First-principles data

r²SCAN predicts that an In atom (bonded to 5 O; 3.57 Å from the defect) at an O vacancy (charge +2; the missing O was bonded to 2 In and 1 Zn; nearest metals In at 2.4 Å, Zn at 2.5 Å, In at 2.6 Å, In at 3.3 Å and In at 3.6 Å) in amorphous InGaZnO_x (In/Ga/Zn molar ratio 10/1/1) (remark: not checked against measurements; a learned potential made the glass; the structure isn't a minimum in HSE06; includes a lasting rearrangement of the glass; without the cell's charged background, about 0.2 eV higher per unit of positive charge; with the core hole its sign may differ) has an initial-state In 1s binding-energy shift (relative to its element's mean in the defect-free film) of 0.28 eV and an initial-state In 1s binding-energy shift (relative to the same atom without the defect) of 0.10 eV.
r²SCAN predicts that an In atom (bonded to 4 O; 3.55 Å from the defect) at an O vacancy (charge +2; the missing O was bonded to 1 In, 1 Ga and 2 Zn; nearest metals Zn at 1.9 Å, Ga at 2.2 Å, In at 2.6 Å, Zn at 2.7 Å and Zn at 3.0 Å) in a-InGaZnO4 (low density, 4.75 g/cc) (remark: not checked against measurements; a learned potential made the glass; includes a lasting rearrangement of the glass; without the cell's charged background, about 0.2 eV higher per unit of positive charge; with the core hole its sign may differ) has an initial-state In 1s binding-energy shift (relative to its element's mean in the defect-free film) of 0.50 eV and an initial-state In 1s binding-energy shift (relative to the same atom without the defect) of 0.02 eV.